Task: estimate the MACE-MPA-0 (machine-learned potential) result for Sr2AgPdNi4Au4 (space group No. 5).
Answer: volume 18.8 Å³ per atom

Task: estimate the DFT (PBEsol) result for Mg5In4Al (space group No. 123).
Answer: volume 21.8 Å³ per atom

Q: What does DFT (PBEsol) give for Mo4Rh5Zn (space group No. 123)?
A: The volume is 14.1 Å³ per atom.

Task: estimate the PET-OMAD-S+D3(BJ) (machine-learned potential) result for hafnium disulfide (space group No. 36).
Answer: volume 20.5 Å³ per atom

Task: estimate the PET-OMAD-S (machine-learned potential) result for In3NAsSb (space group Cm).
Answer: volume 25.4 Å³ per atom

Q: What does DFT (r2SCAN) give for FePt4 (space group No. 87)?
A: The volume is 14.8 Å³ per atom.

Q: What does DFT (r2SCAN) give for Au2Ag7 (space group No. 189)?
A: The volume is 17.5 Å³ per atom.

Task: estimate the DFT (PBEsol) result for Ga2GeO5 (space group No. 58).
Answer: volume 12.4 Å³ per atom

Task: estimate the DFT (PBEsol) result for MgCo4Sn6 (space group No. 121).
Answer: volume 18.1 Å³ per atom

Task: estimate the MACE-MPA-0 (machine-learned potential) result for MgNi2Cu3 (space group No. 166).
Answer: volume 12.3 Å³ per atom

Task: estimate the DFT (PBEsol) result for Hf4Zn (space group No. 69).
Answer: volume 19.9 Å³ per atom

Task: estimate the WC result for Sr2Te3Se3 (space group No. 8).
Answer: volume 27.5 Å³ per atom

Q: What does DFT (PBEsol) give for Ti4IrCo (space group No. 123)?
A: The volume is 14.3 Å³ per atom.

Task: estimate the DFT (PBEsol) result for Ag4Zn5Al (space group No. 123).
Answer: volume 15.3 Å³ per atom

Q: What does DFT (r2SCAN) give for LaYGa2O6 (space group R32)?
A: The volume is 11.4 Å³ per atom.

Task: estimate the PET-OMAD-S (machine-learned potential) result for Au2InSn (space group No. 59).
Answer: volume 22.1 Å³ per atom

Q: What does PET-OMAD-S (machine-learned potential) give for Cs2Tl2Te2S (space group No. 2)?
A: The volume is 40.6 Å³ per atom.

Task: estimate the DFT (r2SCAN) result for SrCa3Zr4O12 (space group No. 111).
Answer: volume 13.4 Å³ per atom

Q: What does DFT (PBEsol) give for CuGaOS (space group No. 14)?
A: The volume is 16.6 Å³ per atom.

Q: What does CHGNet 0.3.0 (machine-learned potential) give for CdSbO2Cl (space group No. 11)?
A: The volume is 19.0 Å³ per atom.

Task: estimate the DFT (r2SCAN) result for Sr4FeCo3N8 (space group No. 8).
Answer: volume 13.9 Å³ per atom

Task: estimate the DFT (r2SCAN) result for MoRu7 (space group No. 187).
Answer: volume 13.8 Å³ per atom

Q: What does hybrid DFT (HSE06) give for MgBePb2P4 (space group I-4)?
A: The volume is 23.2 Å³ per atom.

Task: estimate the MACE-MPA-0 (machine-learned potential) result for Na3GaI4 (space group I4/mmm).
Answer: volume 35.7 Å³ per atom